- rhombohedral Co2BiRbCl8 in R-3, no. 148: r²SCAN+U+rVV10 mean electron effective mass 13.00 electron masses
- tetragonal CuNi2Mg2 in P4/mbm, no. 127: r2SCAN resistivity times mean free path along worst axis 30.3 ×10⁻¹⁶ Ω m²